Simulation summary

cesium rubidium silver chloride CsRbAgCl$_{4}$ in Cmcm / r2SCAN+rVV10 / reflectivity for light of wavelength 450 nm: 10 % / reflectivity for light of wavelength 550 nm: 4 % / reflectivity for light of wavelength 633 nm: 10 % / reflectivity for light of wavelength 650 nm: 16 %
Y3TiPt12 in P4/mmm / r²SCAN / reflectivity for light of wavelength 450 nm: 64 % / reflectivity for light of wavelength 550 nm: 57 % / reflectivity for light of wavelength 633 nm: 57 % / reflectivity for light of wavelength 650 nm: 57 %
La2Ag5Zn5 in Pmmm / r²SCAN / reflectivity for light of wavelength 450 nm: 53 % / reflectivity for light of wavelength 550 nm: 66 % / reflectivity for light of wavelength 633 nm: 67 % / reflectivity for light of wavelength 650 nm: 67 %
intermetallic ScAg$_{4}$ in I4/m / r²SCAN / reflectivity for light of wavelength 450 nm: 49 % / reflectivity for light of wavelength 550 nm: 57 % / reflectivity for light of wavelength 633 nm: 59 % / reflectivity for light of wavelength 650 nm: 60 %